First-principles data

G0W0@ωB97X-D3(BJ)//ωB97X-D3(BJ) gives gaseous LaF2 (name: lanthanum difluoride) (remark: not checked against measurements) an electron binding energy of occupied level 7, numbered downward from the highest with degenerate levels taken together of 26.6 eV and an electron binding energy of occupied level 8, numbered downward from the highest with degenerate levels taken together of 34.6 eV.